Calculated properties

Crystal	Space group	Functional	Remark	Result	observed
La2Co2O5	Pnma	r2SCAN+U	-	density of states effective mass for electrons 0.92 m_0; N_C (300 K) 2.2e+19 cm⁻³; energy distance to the next-lowest conduction band with the same spin orientation 0.07 eV; m_h* 4.9 m_0; density-of-states mass m_d* for holes 6.7 m_0; effective density of states for holes at T = 300 K 4.4e+20 cm⁻³	-
CaMgRh2Ge2	P4mm	DFT (r2SCAN)	-	free-carrier plasma frequency 3.76 eV; v_F,rms 5.00 ×10⁵ m/s; product of resistivity and mean free path 18.4 ×10⁻¹⁶ Ω m²; lowest plasma frequency ω_p 3.70 eV; maximum plasma energy ħω_p 3.79 eV; electrical resistivity times electron mean free path (ρ·λ) for transport along the best axis 17.5 ×10⁻¹⁶ Ω m²	-
Sr2YNpO6	P2_1/c	hybrid DFT (HSE06)	-	calculated minimum direct energy gap 3.13 eV	-
BaLaCoO4	Cm	r2SCAN+U	-	calculated bandgap energy 0.0 eV	-
UBr3Cl	C2/m	r2SCAN+rVV10	-	formation energy from the elements -1.7 eV atom⁻¹	UBr3Cl (phase not stated): formation enthalpy = -220.1 kcal/mol (298 K, relative to gaseous Br2 or I2, inferred from tabulated entropies)
BaRh2Si	Pmmn	DFT (r2SCAN)	-	zz component of the Si electric-field-gradient tensor in its principal axis system 1.50 ×10²¹ V/m²; η_Q(Si) 0.76	-
MoNi12Sn3	P4/mmm	DFT (r2SCAN)	metallic, and in good metals electrons carry most of the heat	K/μ 2.27; longitudinal sound velocity v_L 5.69 km/s; transverse elastic wave velocity v_t 3.00 km/s; average sound speed v_avg 3.35 km/s; θ_D 432 K; lower limit of lattice thermal conductivity 1.2 W/(m K)	-
Fe6Ti4O15	P-1	r2SCAN+U	-	electron mass parallel to the a-axis 5.0 m_0	-
BaAl2Ge2	Pnma	DFT (r2SCAN)	-	average QTAIM atomic volume of Ba 27.1 Å3; average QTAIM atomic volume of Al 10.5 Å3; average QTAIM atomic volume of Ge 36.2 Å3	-
Y2ScZrN4	P2/m	DFT (r2SCAN)	-	shortest Zr–N distance 2.28 Å; shortest Sc–N distance 2.30 Å; shortest Y–N distance 2.40 Å	-
CsZnMoF6	Imma	r2SCAN+U	-	electron effective mass m_e* along the b direction 0.48 m_0; electron mass parallel to the a-axis 0.65 m_0; electron effective mass along c 0.67 m_0	-
La3AuGeSe7	P6_3	r2SCAN+rVV10	-	effective mass of holes in the a–b plane 0.80 m_0; hole effective mass along the c axis 3.8 m_0	-